First-principles data

crystal, symmetry, functional, result
monoclinic Fe₉Ge, C2/m, DFT-r2SCAN, density of electronic states at ε_F 0.42 per eV per atom
BaCaMg, I4mm, DFT-r2SCAN, interband contribution to ε_2 at 3 eV 5.1; interband contribution to ε_2 at 5 eV 2.7